DFT results

With r²SCAN, we obtain for the (001) surface plane of Cu4Co5Se8 [P4/mmm, no. 123] a surface energy of 0.47 J/m². With r²SCAN, we obtain for Fe3CoAs4 [P21/m] a shear modulus of 88 GPa and a Young's modulus of 208 GPa. Calculations on FePd3Ge4 [Pm, no. 6] with GGA-PBEsol yield a density of 9.20 g/cm³, an energy above competing phases of 20 meV/atom and a states at Fermi level of 0.33 per eV per atom. With r²SCAN, we obtain for Cu3Al20Sb21 [P1] a formation energy of -0.20 eV per atom. Calculations on Sb3S4 [Pnma, no. 62] with r²SCAN+rVV10 yield a volume of 26.4 Å³ per atom. With r²SCAN, we obtain for RuSi2O6 [P21/c, no. 14] a formation energy of -2.31 eV per atom. Calculations on PbF2 [P-62m, no. 189] with G0W0 from r²SCAN (with r²SCAN's spin-orbit coupling added) yield a theoretical least direct gap by G0W0 with spin-orbit coupling of 5.28 eV and a theoretical excess of the least direct gap over the band gap by G0W0 with spin-orbit coupling of 0.07 eV. Calculations on the (001) surface plane of SrMn2SiAs [I4mm, no. 107] with r²SCAN yield a surface energy of 0.84 J/m². With r²SCAN, we obtain for CrRhSn2 [P-3m1] a volume of 19.2 Å³ per atom. Calculations on TiTa2AgZnSn2Ge [P4, no. 75] with r²SCAN yield a volume of 18.6 Å³ per atom. With r²SCAN, we obtain for BaAu3GaS4 [Pc, no. 7] a volume of 25.4 Å³ per atom. With r²SCAN+DMFT at 600 K, paramagnetic, we obtain for K3SrNb2Mo2O12 [C2/c, no. 15] (double counting: following, bands: r2scan, kelvin: 600) a paramagnet's gap by DMFT of 0.0 eV, a mass enhancement by DMFT of 1.43, an electronic heat capacity coefficient γ by DMFT, per formula unit of 21.5 mJ/(mol K²), a paramagnet's largest lasting local moment along one axis by DMFT of 0.44 μB and a largest instantaneous local moment along one axis by DMFT of 1.68 μB. Calculations on FeMoCl6 [P-31m] with derived from the RPA on the spins' coupling (on r²SCAN+U's orbitals) yield a lead of the best antiparallel order over parallel spins by the RPA of 128 meV per magnetic atom. Calculations on Cu2As2O7 [C2/c] with r²SCAN+U yield a shear modulus of 39 GPa and a Young's modulus of 99 GPa. With the relaxation of a second structure type (r²SCAN), we obtain for LiZnP [P63/mmc, no. 194] a theoretical change of the functional's gap to the half-Heusler form of -0.26 eV and a change of volume to the half-Heusler form of -6.6 %. Calculations on WOCl3 [P-421m, no. 113] with r²SCAN+U+rVV10 yield a shear modulus of 14 GPa and a Young's modulus of 35 GPa. With HSE, we obtain for Cs2NiAs2 [Cmcm, no. 63] a theoretical least direct gap of 1.82 eV and a theoretical band gap with spin-orbit coupling of 1.57 eV. Calculations on Cu2InGaS4 [I-42m] with derived from r²SCAN and from AFQMC on cohesion (with the RPA's size correction) yield a cohesive energy by AFQMC per volume of 0.193 eV/Å³. With r²SCAN, we obtain for YMo5 [P21/c, no. 14] a net magnetic moment of 0.01 μB per atom. Calculations on Ti3Ta3N5 [P63mc, no. 186] with r²SCAN yield a formation energy of -1.55 eV per atom. Calculations on Ca2VO4 [Pbca, no. 61] with HSE yield a formation energy of -2.93 eV per atom. With r²SCAN, we obtain for BaTiP2 [Cmme] a net magnetic moment of 0.00 μB per atom. With r²SCAN, we obtain for Cu2Mo2O5 [P2/m, no. 10] a density of 5.83 g/cm³, an energy above competing phases of 79 meV/atom, a cohesive energy of 5.26 eV/atom and a states at Fermi level of 0.24 per eV per atom. With r²SCAN+rVV10, we obtain for YPtTiTe5 [P21/m, no. 11] a largest atomic moment of 0.82 μB, a magnetisation of 0.00 T, a size of the spin polarisation at Fermi level of 0.00 % and a lead of parallel spins over the best other order of -4 meV per magnetic atom. Calculations on the (510) surface of Tl3In2O5(OH)5 [Pmn21] with r²SCAN+rVV10 yield a surface energy of 0.98 J/m². With r²SCAN+U+rVV10, we obtain for Co5TeO7 [P21, no. 4] a largest atomic moment of 2.45 μB, a magnetisation of 0.00 T and a lead of parallel spins over the best other order of -80 meV per magnetic atom. Calculations on CdPo [Pnnm] with GGA-PBEsol yield a net magnetic moment of 0.00 μB per atom. Calculations on Ce3EuErN5 [P-3m1] with r²SCAN yield a formation energy of -1.69 eV per atom. With PBEsol+DMFT at 600 K with a fixed double counting, paramagnetic, we obtain for Co9B [Cmcm, no. 63] (double counting: fixed, bands: pbesol, kelvin: 600) a paramagnet's gap by DMFT of 0.0 eV, a mass enhancement by DMFT of 3.60, an electronic heat capacity coefficient γ by DMFT, per formula unit of 413.7 mJ/(mol K²), a paramagnet's largest lasting local moment along one axis by DMFT of 1.24 μB and a largest instantaneous local moment along one axis by DMFT of 1.74 μB. Calculations on GaN [Pbam] with r²SCAN yield a theoretical least direct gap of 2.31 eV. In the lab, GaN (P63mc) shows a band gap of 3.42 eV (direct). With r²SCAN, we obtain for Sc2B3 [I4/mmm, no. 139] a volume of 13.6 Å³ per atom. Calculations on YAgTa2Te6 [P-1, no. 2] with r²SCAN+rVV10 yield a formation energy of -0.64 eV per atom.